Calculated properties

rutile titanium(IV) oxide, Mo substituting for Ti (MoTi), charge 0, spin 1, about C2h symmetry by PBEsol on HSE06 geometries => combined contribution of all molybdenum atoms to the net spin magnetisation 1.19 electrons, combined contribution of all oxygen atoms to the net spin magnetisation 0.28 electrons, combined contribution of all titanium atoms to the net spin magnetisation 0.53 electrons